DFT results

Within r2SCAN meta-GGA, Hf2TiFe2Pd2As4 (space group Pm) is found to have a N(E_F) of 0.17 per eV per atom.
SrPd4Pt2 (space group I4/mmm) was studied in r2SCAN meta-GGA, where its computed band gap equals 0.0 eV.
Within r2SCAN meta-GGA, Mg3Ir3Ga2B (space group P-62m) is found to have an Ir 5d electron count per atom (filled states) of 8.2, an iridium 5d band centre (filled states only, Fermi level at zero) of -3.19 eV, a Ga 4s electron count per atom (filled states) of 1.4, a gallium 4s band centre (filled states only, Fermi level at zero) of -7.26 eV, a Ga 4p electron count per atom (filled states) of 2.9 and a gallium 4p band centre (filled states only, Fermi level at zero) of -3.62 eV.
Rb2Co2O3 (space group Pnma) was studied in HSE06 hybrid DFT, where its computed band gap equals 2.8 eV.